Simulation summary

compound  symmetry  case  method  remark  result
rhombohedral AlLaO3  -  magnesium dopant on an aluminum site, ground-state structure at each charge state q  HSE  rough, as the host's stress is far from linear; the supercell may bias an open shell's anisotropy; not checked against measurements  slope of the formation energy with tensile biaxial strain in the (001) plane (charge +1, Fermi level at the valence band top) -258 meV/%; slope of the formation energy with tensile strain under uniaxial stress along [100] (charge +1, Fermi level at the valence band top, minimum over orientations) -67 meV/%; slope of the formation energy with tensile strain under uniaxial stress along [100] (charge +1, Fermi level at the valence band top, maximum over orientations) -41 meV/%
hafnon (HfO4Si)  -  silicon vacancy, ground-state structure at each charge state q  DD-r2SCAN  the same atoms are lower as another defect; the supercell may bias an open shell's anisotropy; not checked against measurements  slope of the formation energy with tensile biaxial strain in the (001) plane (charge 0) -108 meV/%; slope of the formation energy with tensile strain under uniaxial stress along [100] (charge 0, minimum over orientations) -62 meV/%; slope of the formation energy with tensile strain under uniaxial stress along [100] (charge 0, maximum over orientations) -40 meV/%
ZrSiO4  I41/amd  vacancy of O, in its lowest form at each charge  r²SCAN  the supercell may bias an open shell's anisotropy; not checked against measurements  slope of the formation energy with tensile biaxial strain in the (001) plane (charge -1, Fermi level at the valence band top) -9 meV/%; slope of the formation energy with tensile strain under uniaxial stress along [100] (charge -1, Fermi level at the valence band top, minimum over orientations) -38 meV/%; slope of the formation energy with tensile strain under uniaxial stress along [100] (charge -1, Fermi level at the valence band top, maximum over orientations) 30 meV/%
alpha-Al2O3  -  hafnium dopant on an aluminum site, ground-state structure at each charge state q  HSE  the supercell may bias an open shell's anisotropy; not checked against measurements  slope of the formation energy with tensile biaxial strain in the (001) plane (charge 0) -376 meV/%; slope of the formation energy with tensile strain under uniaxial stress along [100] (charge 0) -132 meV/%